Computed values

When an O atom (bonded to 1 In and 2 Ga at 1.88 to 2.13 Å) in low-density a-InGaZnO4 model with ρ = 4.75 g·cm⁻³ (defect-free, quenched sample 6) is calculated with HSE06 on r2SCAN geometries (remark: such values missed their lab check; a learned potential made the glass), the quadrupole coupling C_Q of ¹⁷O is 4.27 MHz.